Relaxed structures from a DFT study of the etch step (*N)2(*NH)Si(OH) + HF(g) → (*N)2(*NH)SiF + H2O(g) (HF replacing OH) on β-Si3N4(0001) with 6.0 OH and 6.0 NH per nm²

They can include metastable forms, forms that only their symmetry keeps from distorting, and reference structures, such as a clean host or a free molecule. Many lattices were held, and may come from another functional. Learned potentials proposed many of the starting structures, and made any amorphous part.

A slab (1 F, 37 H, 60 N, 9 O and 45 Si atoms), relaxed in r2SCAN+rVV10 with the first 60 atoms held:
152
Lattice="13.1581 0 0 -6.5791 11.3953 0 0 0 22.5" pbc="T T F"
H 10.907 0.976 6
H 6.859 1.361 6
H 1.971 1.461 6
H 4.328 4.775 6
H 0.28 5.159 6
H 8.55 5.26 6
H -2.251 8.573 6
H 6.859 8.958 6
H 1.971 9.058 6
H 4.546 1.866 6.36
H -0.657 2.727 6.36
H 9.269 3.005 6.359
H -2.033 5.664 6.36
H 5.922 6.525 6.36
H 2.689 6.803 6.359
H 4.546 9.463 6.36
H -0.657 10.323 6.36
H -3.89 10.602 6.359
N 8.772 0 7.197
Si 10.487 0.212 7.197
Si 7.731 1.379 7.197
Si 1.52 2.207 7.197
N -0.203 2.392 7.197
N 4.609 2.426 7.197
N 8.752 2.779 7.197
N 2.193 3.798 7.197
Si 3.908 4.011 7.197
Si 1.152 5.177 7.197
Si 8.099 6.006 7.197
N -1.97 6.225 7.197
N 6.376 6.191 7.197
N 2.173 6.577 7.197
N -4.386 7.597 7.197
Si -2.672 7.809 7.197
Si 7.731 8.975 7.197
Si 1.52 9.804 7.197
N -0.203 9.989 7.197
N 4.609 10.023 7.197
N -4.406 10.375 7.197
N 4.386 0 8.649
N 10.985 1.02 8.649
N 1.97 1.372 8.649
N 6.783 1.406 8.649
Si 5.059 1.591 8.649
Si -1.152 2.42 8.649
Si 9.251 3.586 8.649
N -2.193 3.799 8.649
N 4.406 4.818 8.649
N 0.203 5.205 8.649
N 8.549 5.171 8.649
Si -1.52 5.389 8.649
Si 5.427 6.218 8.649
Si 2.672 7.384 8.649
N 4.386 7.597 8.649
N -2.173 8.617 8.649
N 1.97 8.969 8.649
N 6.782 9.003 8.649
Si 5.059 9.188 8.649
Si -1.152 10.017 8.649
Si -3.908 11.183 8.649
Si 10.494 0.194 10.096
Si 7.743 1.389 10.096
Si 1.501 2.207 10.094
N -0.223 2.394 10.1
N 4.614 2.414 10.099
N 8.764 2.793 10.1
N 2.188 3.795 10.12
Si 3.907 4.002 10.1
Si 1.159 5.189 10.097
Si 8.089 6.011 10.096
N -1.962 6.21 10.098
N 6.36 6.191 10.1
N 2.183 6.588 10.097
N -4.386 7.602 10.114
Si -2.666 7.797 10.097
Si 7.738 8.989 10.101
Si 1.505 9.806 10.097
N -0.22 9.996 10.098
N 4.616 10.003 10.101
N -4.391 10.388 10.1
N 2.195 11.394 10.115
N 10.992 0.992 11.547
N 1.938 1.367 11.548
N 6.802 1.42 11.546
N 0.217 5.222 11.547
N 8.557 5.193 11.539
N -2.161 8.595 11.546
N 1.94 8.97 11.547
Si 5.085 1.591 11.557
Si -1.174 2.402 11.558
Si 9.241 3.612 11.561
N 4.386 4.81 11.554
Si -1.505 5.386 11.562
Si 5.421 6.202 11.568
Si 2.667 7.402 11.559
N 6.801 9.032 11.555
Si 5.08 9.179 11.568
Si -1.162 10.004 11.561
Si -3.909 11.193 11.563
N 4.389 0.004 11.662
N 10.964 3.797 11.661
N 4.384 7.594 11.657
N 4.577 2.461 12.949
N 6.437 6.181 12.928
Si 10.467 0.219 13.015
Si 7.731 1.362 13.013
Si 1.518 2.22 12.989
N -0.179 2.415 12.965
N 8.748 2.741 12.965
Si 3.889 4.023 13.009
Si 1.147 5.156 13.011
Si 8.12 6.022 13.01
N -2.002 6.245 12.972
N 2.173 6.529 12.965
Si -2.683 7.821 13.014
Si 7.723 8.951 13.032
Si 1.537 9.814 13.013
N -0.166 10.018 12.968
N 4.566 10.04 12.97
N -4.396 10.339 12.982
N 8.77 0 13.136
N 2.182 3.786 13.143
N -4.377 7.605 13.138
H 9.511 2.661 13.639
H -0.481 3.134 13.625
H -2.484 5.627 13.629
H 2.944 6.446 13.629
H 4.117 9.418 13.643
H -3.602 10.198 13.612
H -0.47 10.732 13.631
H 4.239 1.837 13.676
H 5.963 6.382 13.802
H 1.904 0.393 14.178
H -0.559 5.749 14.249
H 1.86 8.034 14.242
H -1.304 9.006 14.234
O 10.917 1.091 14.319
O 6.769 1.301 14.333
O 2 1.362 14.319
H 11.837 1.396 14.252
H 8.424 4.264 14.276
O 4.352 4.923 14.303
O 0.173 5.112 14.321
O 8.656 5.205 14.319
O -2.224 8.698 14.313
O 2.057 8.982 14.317
H 6.036 9.584 14.27
H 6.114 2.011 14.385
O 6.773 8.959 14.351
H 4.095 4.497 15.134
H 2.928 2.077 15.387
F 3.625 2.58 15.819

A slab (1 F, 37 H, 60 N, 9 O and 45 Si atoms), relaxed in r2SCAN+rVV10 with the first 60 atoms held:
152
Lattice="13.1581 0 0 -6.5791 11.3953 0 0 0 22.5" pbc="T T F"
H 10.907 0.976 6
H 6.859 1.361 6
H 1.971 1.461 6
H 4.328 4.775 6
H 0.28 5.159 6
H 8.55 5.26 6
H -2.251 8.573 6
H 6.859 8.958 6
H 1.971 9.058 6
H 4.546 1.866 6.36
H -0.657 2.727 6.36
H 9.269 3.005 6.359
H -2.033 5.664 6.36
H 5.922 6.525 6.36
H 2.689 6.803 6.359
H 4.546 9.463 6.36
H -0.657 10.323 6.36
H -3.89 10.602 6.359
N 8.772 0 7.197
Si 10.487 0.212 7.197
Si 7.731 1.379 7.197
Si 1.52 2.207 7.197
N -0.203 2.392 7.197
N 4.609 2.426 7.197
N 8.752 2.779 7.197
N 2.193 3.798 7.197
Si 3.908 4.011 7.197
Si 1.152 5.177 7.197
Si 8.099 6.006 7.197
N -1.97 6.225 7.197
N 6.376 6.191 7.197
N 2.173 6.577 7.197
N -4.386 7.597 7.197
Si -2.672 7.809 7.197
Si 7.731 8.975 7.197
Si 1.52 9.804 7.197
N -0.203 9.989 7.197
N 4.609 10.023 7.197
N -4.406 10.375 7.197
N 4.386 0 8.649
N 10.985 1.02 8.649
N 1.97 1.372 8.649
N 6.783 1.406 8.649
Si 5.059 1.591 8.649
Si -1.152 2.42 8.649
Si 9.251 3.586 8.649
N -2.193 3.799 8.649
N 4.406 4.818 8.649
N 0.203 5.205 8.649
N 8.549 5.171 8.649
Si -1.52 5.389 8.649
Si 5.427 6.218 8.649
Si 2.672 7.384 8.649
N 4.386 7.597 8.649
N -2.173 8.617 8.649
N 1.97 8.969 8.649
N 6.782 9.003 8.649
Si 5.059 9.188 8.649
Si -1.152 10.017 8.649
Si -3.908 11.183 8.649
Si 10.486 0.198 10.096
Si 7.741 1.389 10.094
Si 1.507 2.213 10.093
N -0.219 2.39 10.1
N 4.61 2.411 10.096
N 8.764 2.791 10.097
N 2.192 3.803 10.125
Si 3.914 4 10.095
Si 1.16 5.196 10.1
Si 8.085 6.008 10.096
N -1.962 6.205 10.101
N 6.359 6.195 10.098
N 2.19 6.591 10.101
N -4.382 7.594 10.11
Si -2.663 7.794 10.098
Si 7.74 8.981 10.098
Si 1.501 9.805 10.098
N -0.224 9.997 10.1
N 4.618 10.01 10.1
N -4.401 10.392 10.102
N 2.188 11.393 10.11
N 10.962 1.009 11.542
N 6.795 1.433 11.542
N 4.421 4.799 11.545
N 8.517 5.17 11.546
N -2.162 8.592 11.547
N 1.938 8.972 11.547
N 6.802 8.995 11.546
N 1.973 1.391 11.552
Si 5.078 1.583 11.551
Si -1.175 2.396 11.558
Si 9.244 3.603 11.561
N 0.222 5.23 11.553
Si -1.502 5.384 11.567
Si 5.418 6.217 11.561
Si 2.67 7.411 11.564
Si 5.086 9.196 11.57
Si -1.167 10.001 11.566
Si -3.919 11.193 11.57
N 4.382 0 11.666
N -2.193 3.797 11.66
N 4.389 7.605 11.663
N -0.156 2.398 12.935
N 4.586 10.077 12.947
Si 10.461 0.227 13.015
Si 7.728 1.36 13.008
Si 1.524 2.249 12.97
N 4.564 2.448 12.955
N 8.755 2.735 12.969
Si 3.9 4.031 13.006
Si 1.146 5.171 13.021
Si 8.117 6.016 13.011
N -2.009 6.244 12.971
N 6.409 6.218 12.974
N 2.183 6.534 12.966
Si -2.691 7.824 13.016
Si 7.729 8.954 13.017
Si 1.54 9.815 13.016
N -0.168 10.014 12.968
N -4.447 10.346 12.958
N 8.759 0.004 13.118
N -4.383 7.591 13.116
N 2.201 3.812 13.159
H 4.148 1.803 13.621
H 9.523 2.649 13.637
H -2.48 5.624 13.632
H 2.945 6.461 13.641
H 6.103 6.932 13.637
H -0.475 10.723 13.635
H -0.569 2.902 13.715
H 4.357 9.473 13.732
H -3.798 10.424 13.737
H 6.041 2.001 14.236
H 8.454 4.231 14.228
H 5.277 5.201 14.236
H -1.313 8.99 14.247
O 10.863 1.102 14.333
O 6.743 1.334 14.313
O 4.366 4.869 14.327
O 0.187 5.134 14.339
O 8.638 5.183 14.315
H -0.557 5.757 14.262
H 1.848 8.047 14.268
O -2.23 8.678 14.326
O 6.779 8.862 14.34
O 2.045 8.995 14.332
O 1.994 1.419 14.367
H 11.739 0.913 14.704
H 6.502 9.716 14.705
H 0.874 0.535 14.917
H 2.214 2.051 15.066
F 0.094 0.097 15.308

A slab (1 F, 37 H, 60 N, 9 O and 45 Si atoms), relaxed in r2SCAN+rVV10 with the first 60 atoms held:
152
Lattice="13.1581 0 0 -6.5791 11.3953 0 0 0 22.5" pbc="T T F"
H 10.907 0.976 6
H 6.859 1.361 6
H 1.971 1.461 6
H 4.328 4.775 6
H 0.28 5.159 6
H 8.55 5.26 6
H -2.251 8.573 6
H 6.859 8.958 6
H 1.971 9.058 6
H 4.546 1.866 6.36
H -0.657 2.727 6.36
H 9.269 3.005 6.359
H -2.033 5.664 6.36
H 5.922 6.525 6.36
H 2.689 6.803 6.359
H 4.546 9.463 6.36
H -0.657 10.323 6.36
H -3.89 10.602 6.359
N 8.772 0 7.197
Si 10.487 0.212 7.197
Si 7.731 1.379 7.197
Si 1.52 2.207 7.197
N -0.203 2.392 7.197
N 4.609 2.426 7.197
N 8.752 2.779 7.197
N 2.193 3.798 7.197
Si 3.908 4.011 7.197
Si 1.152 5.177 7.197
Si 8.099 6.006 7.197
N -1.97 6.225 7.197
N 6.376 6.191 7.197
N 2.173 6.577 7.197
N -4.386 7.597 7.197
Si -2.672 7.809 7.197
Si 7.731 8.975 7.197
Si 1.52 9.804 7.197
N -0.203 9.989 7.197
N 4.609 10.023 7.197
N -4.406 10.375 7.197
N 4.386 0 8.649
N 10.985 1.02 8.649
N 1.97 1.372 8.649
N 6.783 1.406 8.649
Si 5.059 1.591 8.649
Si -1.152 2.42 8.649
Si 9.251 3.586 8.649
N -2.193 3.799 8.649
N 4.406 4.818 8.649
N 0.203 5.205 8.649
N 8.549 5.171 8.649
Si -1.52 5.389 8.649
Si 5.427 6.218 8.649
Si 2.672 7.384 8.649
N 4.386 7.597 8.649
N -2.173 8.617 8.649
N 1.97 8.969 8.649
N 6.782 9.003 8.649
Si 5.059 9.188 8.649
Si -1.152 10.017 8.649
Si -3.908 11.183 8.649
Si 10.493 0.197 10.095
Si 7.742 1.386 10.098
Si 1.503 2.209 10.097
N -0.221 2.399 10.098
N 4.616 2.411 10.098
N 8.763 2.791 10.1
N 2.191 3.797 10.122
Si 3.912 3.999 10.097
Si 1.16 5.189 10.099
Si 8.083 6.009 10.097
N -1.965 6.208 10.1
N 6.357 6.196 10.099
N 2.186 6.589 10.099
N -4.386 7.598 10.117
Si -2.666 7.796 10.098
Si 7.74 8.989 10.098
Si 1.506 9.805 10.097
N -0.22 9.993 10.099
N 4.616 10.006 10.099
N -4.391 10.389 10.101
N 2.196 11.393 10.111
N 10.997 0.997 11.543
N 6.805 1.412 11.549
N 4.397 4.808 11.543
N 8.52 5.178 11.548
N -2.165 8.596 11.548
N 1.944 8.97 11.546
N 6.802 9.032 11.55
N 1.939 1.373 11.552
Si 5.087 1.593 11.562
Si -1.171 2.41 11.557
Si 9.236 3.606 11.565
N 0.219 5.224 11.551
Si -1.502 5.386 11.564
Si 5.411 6.205 11.562
Si 2.666 7.402 11.563
Si 5.08 9.187 11.564
Si -1.16 10.003 11.565
Si -3.905 11.202 11.562
N 4.391 0.002 11.66
N 10.957 3.801 11.661
N 4.386 7.601 11.663
N 4.594 2.474 12.937
Si 10.472 0.224 13.01
Si 7.73 1.355 13.019
Si 1.526 2.227 13.004
N -0.173 2.435 12.957
N 8.743 2.74 12.976
Si 3.896 4.022 13.013
Si 1.151 5.157 13.02
Si 8.114 6.022 13.013
N -2.011 6.245 12.97
N 6.411 6.219 12.966
N 2.178 6.529 12.968
Si -2.687 7.82 13.014
Si 7.731 8.961 13.018
Si 1.54 9.814 13.011
N -0.165 10.009 12.97
N 4.576 10.045 12.971
N -4.397 10.344 12.983
N -4.386 7.604 13.136
N 2.2 11.393 13.117
N 2.194 3.793 13.162
H 9.516 2.644 13.638
H -0.482 3.145 13.624
H -2.48 5.625 13.634
H 2.948 6.439 13.634
H 6.1 6.925 13.635
H 4.101 9.427 13.632
H -3.609 10.217 13.624
H -0.472 10.714 13.644
H 4.411 1.888 13.75
H 1.812 0.36 14.102
H 8.454 4.246 14.245
H 6.018 9.557 14.245
O 10.918 1.101 14.313
O 1.934 1.317 14.32
H 11.839 1.405 14.254
O 4.337 4.894 14.321
O 0.168 5.116 14.322
H 5.26 5.189 14.269
O 8.644 5.197 14.317
H -0.557 5.76 14.254
H 1.874 8.043 14.26
O -2.244 8.693 14.319
O 6.751 8.922 14.32
H -1.325 9.004 14.267
O 2.076 8.992 14.315
O 6.812 1.228 14.358
H 6.159 1.896 14.589
H 3.203 1.396 15.224
F 4.112 1.377 15.547

A slab (1 F, 37 H, 60 N, 9 O and 45 Si atoms), relaxed in r2SCAN+rVV10 with the first 60 atoms held:
152
Lattice="13.1581 0 0 -6.5791 11.3953 0 0 0 25" pbc="T T F"
H 10.907 0.976 6
H 6.859 1.361 6
H 1.971 1.461 6
H 4.328 4.775 6
H 0.28 5.159 6
H 8.55 5.26 6
H -2.251 8.573 6
H 6.859 8.958 6
H 1.971 9.058 6
H 4.546 1.866 6.36
H -0.657 2.727 6.36
H 9.269 3.005 6.359
H -2.033 5.664 6.36
H 5.922 6.525 6.36
H 2.689 6.803 6.359
H 4.546 9.463 6.36
H -0.657 10.323 6.36
H -3.89 10.602 6.359
N 8.772 0 7.197
Si 10.487 0.212 7.197
Si 7.731 1.379 7.197
Si 1.52 2.207 7.197
N -0.203 2.392 7.197
N 4.609 2.426 7.197
N 8.752 2.779 7.197
N 2.193 3.798 7.197
Si 3.908 4.011 7.197
Si 1.152 5.177 7.197
Si 8.099 6.006 7.197
N -1.97 6.225 7.197
N 6.376 6.191 7.197
N 2.173 6.577 7.197
N -4.386 7.597 7.197
Si -2.672 7.809 7.197
Si 7.731 8.975 7.197
Si 1.52 9.804 7.197
N -0.203 9.989 7.197
N 4.609 10.023 7.197
N -4.406 10.375 7.197
N 4.386 0 8.649
N 10.985 1.02 8.649
N 1.97 1.372 8.649
N 6.783 1.406 8.649
Si 5.059 1.591 8.649
Si -1.152 2.42 8.649
Si 9.251 3.586 8.649
N -2.193 3.799 8.649
N 4.406 4.818 8.649
N 0.203 5.205 8.649
N 8.549 5.171 8.649
Si -1.52 5.389 8.649
Si 5.427 6.218 8.649
Si 2.672 7.384 8.649
N 4.386 7.597 8.649
N -2.173 8.617 8.649
N 1.97 8.969 8.649
N 6.782 9.003 8.649
Si 5.059 9.188 8.649
Si -1.152 10.017 8.649
Si -3.908 11.183 8.649
Si 10.494 0.194 10.096
Si 7.743 1.389 10.096
Si 1.501 2.207 10.094
N -0.223 2.394 10.1
N 4.615 2.414 10.099
N 8.764 2.792 10.1
N 2.188 3.795 10.12
Si 3.908 4.001 10.1
Si 1.158 5.189 10.097
Si 8.088 6.01 10.096
N -1.962 6.21 10.098
N 6.36 6.191 10.1
N 2.183 6.588 10.097
N -4.386 7.601 10.115
Si -2.666 7.797 10.097
Si 7.738 8.988 10.101
Si 1.505 9.805 10.097
N -0.22 9.996 10.098
N 4.616 10.003 10.101
N -4.39 10.388 10.099
N 2.195 11.393 10.116
N 10.992 0.991 11.547
N 1.938 1.366 11.547
N 6.803 1.42 11.546
N 0.217 5.222 11.547
N 8.557 5.193 11.539
N -2.16 8.595 11.547
N 1.94 8.97 11.547
Si 5.086 1.591 11.557
Si -1.175 2.402 11.558
Si 9.241 3.612 11.562
N 4.386 4.809 11.554
Si -1.505 5.386 11.562
Si 5.421 6.201 11.568
Si 2.667 7.401 11.559
N 6.801 9.031 11.554
Si 5.081 9.178 11.568
Si -1.161 10.005 11.561
Si -3.908 11.193 11.563
N 4.389 0.004 11.661
N 10.964 3.797 11.661
N 4.384 7.593 11.656
N 4.579 2.461 12.95
N 6.437 6.181 12.928
Si 10.467 0.219 13.014
Si 7.731 1.361 13.014
Si 1.518 2.219 12.988
N -0.179 2.414 12.965
N 8.749 2.74 12.965
Si 3.889 4.023 13.009
Si 1.146 5.155 13.011
Si 8.12 6.022 13.01
N -2.001 6.245 12.972
N 2.174 6.527 12.964
Si -2.683 7.821 13.014
Si 7.722 8.951 13.031
Si 1.537 9.814 13.013
N -0.166 10.019 12.968
N 4.566 10.04 12.969
N -4.397 10.339 12.982
N 8.77 0 13.135
N 2.182 3.785 13.14
N -4.377 7.604 13.136
H 9.512 2.661 13.639
H -0.481 3.132 13.626
H -2.482 5.628 13.63
H 2.944 6.446 13.629
H 4.118 9.417 13.643
H -3.602 10.198 13.611
H -0.47 10.734 13.631
H 4.237 1.837 13.675
H 5.963 6.382 13.802
H 1.903 0.394 14.179
H 1.86 8.034 14.244
H -1.306 9.007 14.236
O 10.917 1.091 14.319
O 6.767 1.301 14.332
O 2 1.363 14.319
H 11.837 1.395 14.253
H 8.425 4.264 14.277
O 4.351 4.924 14.303
O 0.174 5.108 14.322
O 8.658 5.205 14.319
H -0.557 5.747 14.252
O -2.225 8.699 14.313
O 2.058 8.983 14.318
O 6.772 8.957 14.348
H 6.035 9.583 14.269
H 6.11 2.008 14.378
H 4.096 4.497 15.134
H 2.928 2.079 15.384
F 3.625 2.585 15.814

A slab (1 F, 37 H, 60 N, 9 O and 45 Si atoms), relaxed in r2SCAN+rVV10 with the first 60 atoms held:
152
Lattice="13.1581 0 0 -6.5791 11.3953 0 0 0 25" pbc="T T F"
H 10.907 0.976 6
H 6.859 1.361 6
H 1.971 1.461 6
H 4.328 4.775 6
H 0.28 5.159 6
H 8.55 5.26 6
H -2.251 8.573 6
H 6.859 8.958 6
H 1.971 9.058 6
H 4.546 1.866 6.36
H -0.657 2.727 6.36
H 9.269 3.005 6.359
H -2.033 5.664 6.36
H 5.922 6.525 6.36
H 2.689 6.803 6.359
H 4.546 9.463 6.36
H -0.657 10.323 6.36
H -3.89 10.602 6.359
N 8.772 0 7.197
Si 10.487 0.212 7.197
Si 7.731 1.379 7.197
Si 1.52 2.207 7.197
N -0.203 2.392 7.197
N 4.609 2.426 7.197
N 8.752 2.779 7.197
N 2.193 3.798 7.197
Si 3.908 4.011 7.197
Si 1.152 5.177 7.197
Si 8.099 6.006 7.197
N -1.97 6.225 7.197
N 6.376 6.191 7.197
N 2.173 6.577 7.197
N -4.386 7.597 7.197
Si -2.672 7.809 7.197
Si 7.731 8.975 7.197
Si 1.52 9.804 7.197
N -0.203 9.989 7.197
N 4.609 10.023 7.197
N -4.406 10.375 7.197
N 4.386 0 8.649
N 10.985 1.02 8.649
N 1.97 1.372 8.649
N 6.783 1.406 8.649
Si 5.059 1.591 8.649
Si -1.152 2.42 8.649
Si 9.251 3.586 8.649
N -2.193 3.799 8.649
N 4.406 4.818 8.649
N 0.203 5.205 8.649
N 8.549 5.171 8.649
Si -1.52 5.389 8.649
Si 5.427 6.218 8.649
Si 2.672 7.384 8.649
N 4.386 7.597 8.649
N -2.173 8.617 8.649
N 1.97 8.969 8.649
N 6.782 9.003 8.649
Si 5.059 9.188 8.649
Si -1.152 10.017 8.649
Si -3.908 11.183 8.649
Si 10.493 0.197 10.095
Si 7.742 1.386 10.098
Si 1.503 2.209 10.097
N -0.221 2.399 10.098
N 4.616 2.411 10.099
N 8.762 2.791 10.1
N 2.191 3.797 10.123
Si 3.912 3.999 10.097
Si 1.16 5.189 10.099
Si 8.082 6.009 10.097
N -1.964 6.208 10.1
N 6.357 6.196 10.1
N 2.186 6.589 10.099
N -4.386 7.598 10.118
Si -2.665 7.796 10.098
Si 7.741 8.988 10.097
Si 1.505 9.805 10.097
N -0.22 9.993 10.099
N 4.617 10.006 10.099
N -4.39 10.389 10.101
N 2.196 11.392 10.111
N 10.996 0.997 11.543
N 6.805 1.413 11.549
N 4.398 4.807 11.543
N 8.519 5.177 11.548
N -2.165 8.596 11.548
N 1.943 8.97 11.546
N 6.802 9.032 11.55
N 1.938 1.372 11.552
Si 5.087 1.593 11.562
Si -1.171 2.41 11.556
Si 9.236 3.606 11.565
N 0.219 5.224 11.551
Si -1.502 5.386 11.564
Si 5.41 6.205 11.562
Si 2.666 7.402 11.563
Si 5.08 9.188 11.564
Si -1.16 10.004 11.564
Si -3.905 11.202 11.562
N 4.391 0.003 11.66
N 10.957 3.801 11.661
N 4.386 7.601 11.663
N 4.593 2.473 12.937
Si 10.472 0.225 13.01
Si 7.729 1.355 13.019
Si 1.525 2.226 13.004
N -0.173 2.434 12.957
N 8.744 2.74 12.976
Si 3.896 4.022 13.013
Si 1.151 5.157 13.02
Si 8.114 6.022 13.013
N -2.011 6.245 12.969
N 6.411 6.22 12.965
N 2.178 6.529 12.968
Si -2.687 7.82 13.014
Si 7.731 8.96 13.017
Si 1.54 9.815 13.011
N -0.164 10.01 12.97
N 4.578 10.047 12.971
N -4.397 10.343 12.982
N -4.385 7.603 13.134
N 2.2 11.393 13.116
N 2.193 3.793 13.161
H 9.517 2.643 13.637
H -0.483 3.142 13.624
H -2.478 5.626 13.634
H 2.947 6.439 13.634
H 6.1 6.925 13.636
H 4.105 9.428 13.632
H -3.609 10.217 13.623
H -0.472 10.714 13.644
H 4.407 1.887 13.75
H 1.813 0.362 14.107
H 8.455 4.246 14.245
H 6.021 9.558 14.248
O 10.917 1.102 14.313
O 1.934 1.318 14.321
H 11.838 1.405 14.256
O 4.336 4.895 14.32
O 0.169 5.115 14.323
H 5.259 5.191 14.269
O 8.645 5.197 14.317
H -0.554 5.76 14.258
H 1.874 8.044 14.262
O -2.245 8.694 14.319
O 6.753 8.922 14.321
H -1.326 9.003 14.268
O 2.077 8.993 14.315
O 6.808 1.23 14.356
H 6.157 1.901 14.583
H 3.195 1.415 15.238
F 4.1 1.409 15.57
